At the LDA on r2SCAN+rVV10 geometries level, a t-Hf0.5Zr0.5O2 (100) slab in vacuum (P42/nmc, 8 cation layers) (indexed on a 3.6 × 3.6 × 5.2 Å cell, Hf and Zr in alternate planes, with 5 H2O taken up on each face per 37 Å² cell) (remark: not checked against measurements; it may have no barrier to the lower form; some molecules are loosely bound and turn easily; sensitive to the arrangement of H; only metastable) shows an abs(E_vac(top face) − E_vac(bottom face)) of 0.02 eV.
According to LDA on r2SCAN+rVV10 geometries, a freestanding (001)-oriented rutile GeO2 (P42/mnm) film 10 cation layers thick (2×2 cell, with 8 H2O taken up on each face per 78 Å² cell) (remark: not checked against measurements; sensitive to the arrangement of H) has an abs(E_vac(top face) − E_vac(bottom face)) of 0.00 eV.